| compound | case | method | average Sr–N(amine) bond length [angstrom] | Sr–O(H) bond length (avg.) [angstrom] | average strontium–water bond length [angstrom] | count of donated hydrogen bonds to outer-sphere water | hydrogen-bond number NHB (donor: outer waters, acceptor: solute) |
|---|---|---|---|---|---|---|---|
| monocation [Sr(NH2OH)(OH)(H2O)6]⁺ in water solution | dodecahedral, singlet, ligand bound by 1 amine N, protonated at O on N; ligand, in any protonation state: hydroxylamine | B3LYP-D4/C-PCM with 12 explicit outer waters | 2.790 | 2.509 | 2.692 | 12 | 6 |